Simulation summary

At the DFT (r2SCAN) level, the (101) surface of tetragonal AgCuGa4 in P4/mmm (thickness t = 10.2 Å) shows a DOS near EF (about ±0.2 eV) of 0.337 states/eV per atom.

According to rev-vdW-DF2, the (100) surface of tetragonal YZrBi in P4/nmm (thickness t = 10.8 Å) has a DOS near EF (about ±0.2 eV) of 1.044 states/eV per atom.

According to rVV10, monoclinic zirconium tritelluride (ZrTe3) in P21/m has a DOS near EF (about ±0.2 eV) of 0.327 states/eV per atom.

At the DFT (r2SCAN) level, the (101) surface of tetragonal V3Rh2 in I4/mmm (thickness t = 8.6 Å) shows a DOS near EF (about ±0.2 eV) of 1.058 states/eV per atom.

According to r2SCAN+rVV10, the (010) surface of monoclinic ZrTiN in C2/m (thickness t = 7.9 Å) has a DOS near EF (about ±0.2 eV) of 0.748 states/eV per atom.

According to DFT (PBEsol), tetragonal Ti2Bi in I4/mmm has a DOS near EF (about ±0.2 eV) of 1.217 states/eV per atom.

According to DFT (PBEsol), the (110) surface of tetragonal Pt8Pd in I4/mmm (thickness t = 5.9 Å) has a DOS near EF (about ±0.2 eV) of 1.906 states/eV per atom.

At the DFT (PBEsol) level, hexagonal MgYTl in P-62m shows a DOS near EF (about ±0.2 eV) of 0.204 states/eV per atom.

At the r2SCAN+rVV10 level, tetragonal RhCu4Al5 in P4/m shows a DOS near EF (about ±0.2 eV) of 0.228 states/eV per atom.

According to HISS, the (100) surface of TaNb6 in I4/mmm (4.9 Å film) has a DOS near EF (about ±0.2 eV) of 0.697 states/eV per atom.

At the DFT (PBEsol) level, a (001)-cut slab of Zr3Se4 (≈12 Å thick, Se → S substitution at the outermost Se sites) shows a DOS near EF (about ±0.2 eV) of 0.410 states/eV per atom.

At the hybrid DFT (HSE06) level, the (001) surface of orthorhombic BaSr2Pd in Cmcm (thickness t = 5.2 Å) shows a DOS near EF (about ±0.2 eV) of 0.693 states/eV per atom.

At the DFT-LDA level, orthorhombic SrCaInN in Cmcm shows a DOS near EF (about ±0.2 eV) of 0.321 states/eV per atom.

According to OFR2, hexagonal Ba5Ca in P-62m has a DOS near EF (about ±0.2 eV) of 1.619 states/eV per atom.

According to DFT (PBEsol), a (001)-cut slab of Cu3Sn (≈10 Å thick, Sn → Ti substitution at the outermost Sn sites) has a DOS near EF (about ±0.2 eV) of 0.729 states/eV per atom.

According to hybrid DFT (HSE06), the (110) surface of monoclinic TaPt5 in C2/m (thickness t = 14.1 Å) has a DOS near EF (about ±0.2 eV) of 0.451 states/eV per atom.

At the DFT (r2SCAN) level, the (10-10) surface of Sc2Zn3Al in P63/mmc (9.1 Å film) shows a DOS near EF (about ±0.2 eV) of 0.882 states/eV per atom.

According to DFT (r2SCAN), a (101)-cut slab of Y4ZnAl (≈10 Å thick, Y → Lu substitution at the outermost Y sites) has a DOS near EF (about ±0.2 eV) of 1.051 states/eV per atom.

At the HSE06+D3(BJ) level, an isolated sheet of triclinic antimony phosphide (SbP) in P-1 (4L) shows a DOS near EF (about ±0.2 eV) of 0.122 states/eV per atom.

At the DFT (r2SCAN) level, the (10-11) surface of rhombohedral W7Ni6 in R-3m (thickness t = 12.2 Å) shows a DOS near EF (about ±0.2 eV) of 0.937 states/eV per atom.

At the hybrid DFT (HSE06) level, the (100) surface of tetragonal MgAg2Cu in I4/mmm (thickness t = 6.0 Å) shows a DOS near EF (about ±0.2 eV) of 0.286 states/eV per atom.

According to DFT (PBEsol), the (10-10) surface of trigonal La3ZnIn2 in P-3m1 (thickness t = 14.1 Å) has a DOS near EF (about ±0.2 eV) of 0.962 states/eV per atom.

According to hybrid DFT (HSE06), a (110)-cut slab of BaSr2Zn (ca. 8 Å thick, in the ordered crystal's own setting, outermost Ba sites occupied by K) has a DOS near EF (about ±0.2 eV) of 0.933 states/eV per atom.

According to hybrid DFT (HSE06), the (10-10) surface of Ru2Rh in P-3m1 (9.3 Å film) has a DOS near EF (about ±0.2 eV) of 0.913 states/eV per atom.

At the HISS level, the (100) surface of tetragonal NbRh8 in I4/mmm (thickness t = 8.1 Å) shows a DOS near EF (about ±0.2 eV) of 0.830 states/eV per atom.

At the HISS level, the (001) surface of Ti4MoN4 in I4/m (8.4 Å film) shows a DOS near EF (about ±0.2 eV) of 0.350 states/eV per atom.

According to r2SCAN+SOC, the (100) surface of tetragonal TaWMo in I4mm (thickness t = 12.7 Å) has a DOS near EF (about ±0.2 eV) of 0.741 states/eV per atom.

According to SCAN+rVV10, the (100) surface of orthorhombic CaMgIn in Pnma (thickness t = 7.7 Å) has a DOS near EF (about ±0.2 eV) of 0.574 states/eV per atom.

According to DFT (r2SCAN), the (010) surface of monoclinic TiAlV2C4 in C2/m (thickness t = 7.4 Å) has a DOS near EF (about ±0.2 eV) of 0.374 states/eV per atom.

According to BLYP, cubic Nb2VMo in Fm-3m has a DOS near EF (about ±0.2 eV) of 1.246 states/eV per atom and an avg. Fermi velocity vF of 4.894 10⁵ m/s.

According to hybrid DFT (HSE06), a (001) film of Nb8Pd (about 14 Å thick ({110} on the underlying cubic axes), with Ta for the outermost Nb) has a DOS near EF (about ±0.2 eV) of 0.803 states/eV per atom.

At the r2SCAN+SOC level, the (10-10) surface of Sc3Pt4In in R-3m (6.6 Å film) shows a DOS near EF (about ±0.2 eV) of 0.491 states/eV per atom.